First-principles data

| Formula | Functional | Remark | Exchange frequency per pathway with a surface atom at 25 °C [s⁻¹] | Exchange frequency per pathway with a surface atom at 100 °C [s⁻¹] | Exchange frequency per pathway with a surface atom at 250 °C [s⁻¹] | Exchange frequency per pathway with a surface atom at 400 °C [s⁻¹] |
|---|---|---|---|---|---|---|
| isolated W adatom on Mo(110) whose top layer contains Pt at a fraction of 1/4 | transition-state theory on r2SCAN+rVV10 | not checked against measurements; the added element's arrangement is assumed; the prefactor is assumed, and may be tenfold off | 5.7e-08 | 0.00049 | 15 | 4600 |
| Pt/Al(111) (single adatom, 1.5% biaxial compression) | transition-state theory on PBEsol with r2SCAN+rVV10's prefactor | not checked against measurements; the prefactor is assumed, and may be tenfold off | 11000 | 540000 | 4.4e+07 | 5e+08 |
| a single Fe adatom on Ir(100) | transition-state theory on r2SCAN+rVV10 | this method missed its lab check on barriers; the prefactor is assumed, and may be tenfold off | 2.1e-13 | 2.6e-08 | 0.016 | 27 |
| isolated Co adatom on Ta(110) whose top layer contains Zn at a fraction of 1/4 | transition-state theory on r2SCAN+rVV10 | not checked against measurements; functionals disagree on its spin; the added element's arrangement is assumed; the prefactor is assumed, and may be tenfold off | 0.0027 | 3.2 | 10000 | 920000 |